Calculated properties

vertical GeS/MoTeS heterostructure of monolayers
functional: r2SCAN+rVV10 with HSE06 band edges
remark: this method failed a lab check: barrier for holes
VBO (MoTeS relative to GeS): -0.629 eV

vertical SrFI/In2Se3-tet heterostructure of monolayers
functional: r2SCAN+rVV10 with HSE06 band edges
remark: this method failed a lab check: barrier for holes
VBO (In2Se3-tet relative to SrFI): 1.72 eV

HfNI on SnSe2
functional: r2SCAN+rVV10 with HSE06 band edges
remark: this method failed a lab check: barrier for holes
VBO (SnSe2 relative to HfNI): -1.28 eV

vertical CdBr2/PbBi2Te4 heterostructure of monolayers
functional: r2SCAN+rVV10 with HSE06 band edges
remark: this method failed a lab check: barrier for holes
VBO (PbBi2Te4 relative to CdBr2): 2.33 eV

vertical SrFI/PtSe2 heterostructure of monolayers
functional: r2SCAN+rVV10 with HSE06 band edges
remark: this method failed a lab check: barrier for holes
VBO (PtSe2 relative to SrFI): 1.41 eV

PbO on PtSe2
functional: r2SCAN+rVV10 with HSE06 band edges
remark: this method failed a lab check: barrier for holes
VBO (PtSe2 relative to PbO): -0.103 eV

vertical MoTeS/Bi2Te2S heterostructure of monolayers
functional: r2SCAN+rVV10 with HSE06 band edges
remark: this method failed a lab check: barrier for holes
VBO (Bi2Te2S relative to MoTeS): 0.537 eV

vertical Mo0.5W0.5Te2/ZrNCl heterostructure of monolayers
functional: r2SCAN+rVV10 with HSE06 band edges
remark: this method failed a lab check: barrier for holes
VBO (ZrNCl relative to Mo0.5W0.5Te2): -2.55 eV

BiBrTe on antimonene
functional: r2SCAN+rVV10 with HSE06 band edges
remark: this method failed a lab check: barrier for holes
VBO (antimonene relative to BiBrTe): 1.02 eV

Sb2Te3 on BiOBr
functional: r2SCAN+rVV10 with HSE06 band edges
remark: this method failed a lab check: barrier for holes
VBO (BiOBr relative to Sb2Te3): -2.76 eV

vertical MgI2/WSeS heterostructure of monolayers
functional: r2SCAN+rVV10 with HSE06 band edges
remark: this method failed a lab check: barrier for holes
VBO (WSeS relative to MgI2): 0.869 eV

LaOI on In2Se3-tet
functional: r2SCAN+rVV10 with HSE06 band edges
remark: this method failed a lab check: barrier for holes
VBO (In2Se3-tet relative to LaOI): 1.50 eV

vertical MoTeSe/WSe2 heterostructure of monolayers
functional: r2SCAN+rVV10 with HSE06 band edges
remark: this method failed a lab check: barrier for holes
VBO (WSe2 relative to MoTeSe): 0.500 eV

vertical Mo0.5W0.5S2/MoS2 heterostructure of monolayers
functional: r2SCAN+rVV10 with HSE06 band edges
remark: this method failed a lab check: barrier for holes
VBO (MoS2 relative to Mo0.5W0.5S2): -0.184 eV

vertical MoSeS/SnS heterostructure of monolayers
functional: r2SCAN+rVV10 with HSE06 band edges
remark: this method failed a lab check: barrier for holes
VBO (SnS relative to MoSeS): 1.01 eV

vertical PtSSe/PtTe2 heterostructure of monolayers
functional: r2SCAN+rVV10 with HSE06 band edges
remark: this method failed a lab check: barrier for holes
VBO (PtTe2 relative to PtSSe): 1.40 eV

BiBrTe on ZrS3
functional: r2SCAN+rVV10 with HSE06 band edges
remark: this method failed a lab check: barrier for holes
VBO (ZrS3 relative to BiBrTe): -0.695 eV

vertical BiOCl/ZrS2 heterostructure of monolayers
functional: r2SCAN+rVV10 with HSE06 band edges
remark: this method failed a lab check: barrier for holes
VBO (ZrS2 relative to BiOCl): 1.17 eV

vertical MoSeTe/Mo0.5W0.5Se2 heterostructure of monolayers
functional: r2SCAN+rVV10 with HSE06 band edges
remark: this method failed a lab check: barrier for holes
VBO (Mo0.5W0.5Se2 relative to MoSeTe): -0.389 eV

vertical YOBr/PtTe2 heterostructure of monolayers
functional: r2SCAN+rVV10 with HSE06 band edges
remark: this method failed a lab check: barrier for holes
VBO (PtTe2 relative to YOBr): 3.52 eV

vertical HfSe2/PtTeSe heterostructure of monolayers
functional: r2SCAN+rVV10 with HSE06 band edges
remark: this method failed a lab check: barrier for holes
VBO (PtTeSe relative to HfSe2): 0.222 eV

vertical GaGeTe/MoSi2N4 heterostructure of monolayers
functional: r2SCAN+rVV10 with HSE06 band edges
remark: this method failed a lab check: barrier for holes
VBO (MoSi2N4 relative to GaGeTe): -0.634 eV

vertical PtSe2/ZrSe2 heterostructure of monolayers
functional: r2SCAN+rVV10 with HSE06 band edges
remark: this method failed a lab check: barrier for holes
VBO (ZrSe2 relative to PtSe2): -0.0891 eV

ZrNCl on WSi2N4
functional: r2SCAN+rVV10 with HSE06 band edges
remark: this method failed a lab check: barrier for holes
VBO (WSi2N4 relative to ZrNCl): 1.77 eV